DFT results

[HSE06-D3(BJ)//r2SCAN+rVV10] bare NiO(100), etch step NF3(g) → F (on 1 Ni) + NF2 (on 1 Ni) (NF3 breaking its N-F bond), 1.38 nm² cell (remark: not checked against measurements; no Hubbard U): E_ads before reaction (negative = bound) = -0.28 eV, energy of the product relative to the separated reactants = 0.36 eV
[ωB97M-V//r2SCAN+rVV10] clean AlAs(110) surface, reaction Ga(C2H5)3(g) → Ga(C2H5)2* + C2H5* (dissociative adsorption; Ga(C2H5)2 goes to the As atom and C2H5 to the Al atom) at two bonded surface atoms (bare Al and bare As), 1.36 nm² surface cell (remark: not checked against measurements): E_ads before reaction (negative = bound) = -1.57 eV, E(product) − E(separated reactants) = -2.01 eV
[r2SCAN+rVV10] α-cristobalite SiO2(101) with 4.9 single silanols per nm², reaction Ge-O-H* + InMe3 → Ge-O-InMe2* + CH4 (next cycle's ligand exchange; following O-H* + GeCl4 → O-GeCl3* + HCl and then O-GeCl3* + H2O → O-GeCl2(OH)* + HCl and then O-GeCl2(OH)* + H2O → O-GeCl(OH)2* + HCl and then O-GeCl(OH)2* + H2O → O-Ge(OH)3* + HCl; the grafted Ge is bonded to one O of the surface), 1.63 nm² cell (remark: not checked against measurements): adsorption energy E_ads of the reactant (negative = exothermic) = -0.91 eV, reaction energy with reactants and products at infinite separation = -1.67 eV, reaction energy at the best site found, after byproduct desorption and relative to the separated reactants = -1.88 eV, reaction energy from isolated reactants to adsorbed products (before desorption) = -1.83 eV, desorption energy of the gas-phase product = 0.16 eV
[ωB97M-V//r2SCAN+rVV10] fluorinated monoclinic HfO2(-111), with 18.3 F per nm², ligand transfer F* + SnCl2 → Cl* + SnFCl, which hands Cl to a top Hf atom (originally bonded to 5 F and 3 O), 1.31 nm² cell (remark: not checked against measurements; the starting site has a lower form; the surface is metastable, as it has a lower form): E_ads before reaction (negative = bound) = -1.21 eV, ΔE_rxn (separated reactants → separated products, lowest-energy surface configuration found) = 0.63 eV